* monoclinic ordered ZnSnSb1.5As0.5 [C2], at T = 300 K: r²SCAN+rVV10 lattice thermal conductivity 11 W/(m K), isotopically pure lattice thermal conductivity 11 W/(m K), lattice thermal conductivity in 100 nm grains 4.5 W/(m K), lattice thermal diffusivity 8.1 mm²/s, isochoric heat capacity 1.35 MJ/(m³ K), heat capacity weighted anharmonic linewidth percent of frequency 1.1
* KInTe2 [I4/mcm], at 300 K: r²SCAN+rVV10 lattice thermal conductivity (a) 1.1 W/(m K), lattice thermal conductivity (b) 1.1 W/(m K), lattice thermal conductivity (c) 3.1 W/(m K)
* orthorhombic PbB4O7 [Pmn2_1], at T = 300 K: r²SCAN lattice thermal conductivity (a) 6.9 W/(m K), lattice thermal conductivity (b) 10 W/(m K), lattice thermal conductivity (c) 10 W/(m K)
* CaMn2O4 [Pbcm], at 600 K: r²SCAN+U lattice thermal conductivity 3.2 W/(m K), isotopically pure lattice thermal conductivity 3.2 W/(m K), lattice thermal conductivity in 100 nm grains 2.8 W/(m K), lattice thermal diffusivity 0.91 mm²/s, isochoric heat capacity 3.53 MJ/(m³ K), heat capacity weighted anharmonic linewidth percent of frequency 4.4